Crystal, Case, Theory, Remark, Result
gaseous Mn(allyl)2, name: bis(allyl)manganese, r²SCAN-D4//ωB97X-D3(BJ), not checked against measurements; a ground state's spin is unsure, "vertical IP 6.37 eV; ionization energy (adiabatic, cation rearranged) 6.28 eV; AEA 0.46 eV; anion VDE 0.97 eV"
polar orthorhombic (Pca21) ZrO2 with Sc on 6.25% of the cation sites and Nb on 6.25% of the cation sites, "stress-free, one quasi-random Zr28Sc2Nb2O64 cell, single domain, axis 1 the long one and 3 along the polarization as counted from fluorite", r²SCAN+rVV10, not checked against measurements, "33 component of the piezoelectric strain tensor d -2.5 pm/V; 31 component of the piezoelectric strain tensor d -3.4 pm/V; 32 component of the piezoelectric strain tensor d -3.1 pm/V; 15 component of the piezoelectric strain tensor d -3.4 pm/V; 24 component of the piezoelectric strain tensor d 8.8 pm/V; thin-film piezoelectric coefficient d33,f along c, substrate-clamped -4.48 pm/V"
polar orthorhombic (Pca21) Hf0.5Zr0.5O2 with Ca on 3.12% of the cation sites and compensating vacancies on 1.56% of the O sites, "(001) film at -3% biaxial strain, one quasi-random Zr16Hf15CaO63 cell", r²SCAN+rVV10, -, mean Bader charge on Ca atoms 1.57 e; mean Bader charge on Hf atoms 2.72 e; mean Bader charge on Zr atoms 2.68 e; mean Bader charge on O atoms -1.35 e
Nb(110) at a terrace loading of 0.8 Cl/nm², "etch step *NbCl + *Cl → NbCl2(g) (the Nb is an adatom, and takes Cl from the terrace), 1.23 nm² surface cell", transition-state theory on rev-vdW-DF2//r²SCAN+rVV10, not checked against measurements; its electronic state is in doubt; the products lie above the transition state, log10(k [s⁻¹]) of the activated step at 25 °C 5.4; log10(k [s⁻¹]) of the activated step at 250 °C 8.6; log10(k [s⁻¹]) of the activated step at 600 °C 10.3
"aqueous conversion of [Hf(O2)(OH)4(H2O)]²⁻ (distorted pentagonal bipyramidal, singlet, ligand bound by 2 O) to [Hf(O2)(OH)4]²⁻ (trigonal prismatic, singlet, ligand bound by 2 O)", "balanced by liquid water; ligand, in any protonation state: peroxide", r²SCAN-D4/SMD//B3LYP-D4 with no outer waters, not checked against measurements, standard Gibbs free energy change at 25 °C -5.3 kJ/mol
amorphous HfO2 with 6.7 OH per nm², "reaction [C5H7O2]* + Hf(MeCp)2Me(OMe) → Me* + [C5H7O2]Hf(MeCp)2(OMe)* (Hf(MeCp)2Me(OMe) = methoxo(methyl)bis(methylcyclopentadienyl)hafnium) at a full inhibitor layer of acetylacetone (enol) (bound by Hacac + OH* → C5H7O2* + H2O; 3.3 per nm²), less one molecule per cell,, 1.19 nm² cell", ωB97M-V//r²SCAN+rVV10, "not checked against measurements; a product has no bond to the surface, and might desorb; one patch of a glass that a learned potential made", ΔE_rxn (separated reactants → adsorbed products) 0.24 eV
NH₃* + I* → NH₂* + HI* on Rh(111), -, rev-vdW-DF2, "this method missed its lab check; only an estimate, as no saddle converged", activation energy Ea (reference: reactants adsorbed separately) 2.62 eV
"methylated a-SiO₂ representing SiOCH, with surface densities of 2.8 nm⁻² for Si-CH₃ and 1.4 nm⁻² for OH", "MoF6 adsorbed, 1.45 nm² slab cell, gas phase at 10 Pa", transition-state theory on HSE06-D3(BJ)//r²SCAN+rVV10, not checked against measurements; one patch of a glass that a learned potential made; the slab may have a lower form, "log10 of the fractional coverage of physisorbed or chemisorbed intact molecules in equilibrium with the gas at 250 °C, not counting reactions -7.0"